Simulation summary

## PbGe2Br6 (C2/m), sheet, 1 layer
DFT-HSE06 results
calculated bandgap: 3.19 eV